Calculated properties

1. BiVO2Se2 (space group P-6m2): LDA (remark: doubtful) density of states within about 0.2 eV of the Fermi level 0.599 states/eV per atom
2. PtCu3 (space group Pm-3m), at 7.5 GPa: PBEsol (remark: doubtful) density of states within about 0.2 eV of the Fermi level 0.478 states/eV per atom, mean Fermi velocity 5.075 10⁵ m/s
3. orthorhombic CoMnNi₆ (space group Pmm2): r2SCAN density of states within about 0.2 eV of the Fermi level 0.893 states/eV per atom, spin polarisation near the Fermi level -68.87 %, largest spin moment on one atom 3.536 μB
4. 1T-Se₂Ti, at 3 GPa: GFN1-xTB (tight binding) (remark: doubtful: it relaxed to a cell whose proportions differ from the given one's by over 8%) density of states within about 0.2 eV of the Fermi level 0.745 states/eV per atom, mean Fermi velocity 1.034 10⁵ m/s
5. orthorhombic Al₃As₂P₂Sb (space group Fmm2): PBE density of states within about 0.2 eV of the Fermi level 0.191 states/eV per atom
6. tetragonal GeSiW (space group I4mm), -3% biaxial strain in (001), no Poisson relaxation: PBEsol density of states within about 0.2 eV of the Fermi level 0.168 states/eV per atom, mean Fermi velocity 5.355 10⁵ m/s, energy relative to the unstrained cell 46.93 meV/atom, mean in-plane stress, positive in tension -18.41 GPa
7. Pd₂SeTe, 2D sheet: LDA density of states within about 0.2 eV of the Fermi level 1.014 states/eV per atom
8. tetragonal BaNiS₂ (space group P4/nmm), under uniaxial strain of +1% in the [110] direction: RPBE density of states within about 0.2 eV of the Fermi level 0.487 states/eV per atom
9. tetragonal CoRuSi₂ (space group P4mm): PBEsol density of states within about 0.2 eV of the Fermi level 0.614 states/eV per atom, mean Fermi velocity 2.717 10⁵ m/s
10. tetragonal Ge₂HfTa (space group P4/mmm): PBEsol density of states within about 0.2 eV of the Fermi level 0.500 states/eV per atom, mean Fermi velocity 4.989 10⁵ m/s, shear modulus (Hill average) 62.62 GPa, Young's modulus (Hill average) 164.3 GPa, elastic constant C11 226.1 GPa, elastic constant C12 168.5 GPa
11. trigonal CuNiRu (space group P3m1), in the unit cell of CoNiCu: LAK density of states within about 0.2 eV of the Fermi level 0.977 states/eV per atom, mean Fermi velocity 3.449 10⁵ m/s
12. rhombohedral FeMnO₆Sc₂ (space group R3): rev-vdW-DF2+U density of states within about 0.2 eV of the Fermi level 0.368 states/eV per atom, spin polarisation near the Fermi level -100 %, largest spin moment on one atom 4.205 μB
13. hexagonal Pt₂Sb₃ (space group P6₃/mmc): WC (remark: doubtful) density of states within about 0.2 eV of the Fermi level 0.596 states/eV per atom
14. MgSnAs2 (space group R3m): SCAN (remark: doubtful) density of states within about 0.2 eV of the Fermi level 0.049 states/eV per atom
15. trigonal AlAsGaN (space group P3m1): r2SCAN density of states within about 0.2 eV of the Fermi level 0.130 states/eV per atom
16. cubic In₃N₄Y (space group Pm3̄m): WC (remark: doubtful) density of states within about 0.2 eV of the Fermi level 0.033 states/eV per atom
17. rhombohedral Co₃NiSi₄ (space group R3): LDA density of states within about 0.2 eV of the Fermi level 0.385 states/eV per atom
18. W3Mo (space group P2/m), +0.75% uniaxial strain along [100]: LDA density of states within about 0.2 eV of the Fermi level 0.496 states/eV per atom, uniaxial stress, positive in tension 2.724 GPa
19. orthorhombic Si₄TiZr (space group F222), under uniaxial strain of +2.4% in the [100] direction: PBEsol density of states within about 0.2 eV of the Fermi level 0.356 states/eV per atom
20. Cd3In (space group Immm), +0.8% uniaxial strain along [100]: PW91 density of states within about 0.2 eV of the Fermi level 0.327 states/eV per atom, mean Fermi velocity 12.11 10⁵ m/s
21. rhombohedral CNNbTi (space group R3m): LAK density of states within about 0.2 eV of the Fermi level 0.322 states/eV per atom, mean Fermi velocity 6.654 10⁵ m/s
22. hexagonal AgGeY (space group P6̄2m), under uniaxial strain of -3% in the [112̄0] direction: r2SCAN (remark: doubtful: the k-mesh, or the interpolation on it, may be too coarse) density of states within about 0.2 eV of the Fermi level 0.104 states/eV per atom
23. orthorhombic Al₂Ta (space group Cmmm): PBE density of states within about 0.2 eV of the Fermi level 0.462 states/eV per atom
24. monoclinic As₂Cr₂I₂V (space group C2/m): PBEsol density of states within about 0.2 eV of the Fermi level 0.402 states/eV per atom, spin polarisation near the Fermi level 45.45 %, largest spin moment on one atom 2.925 μB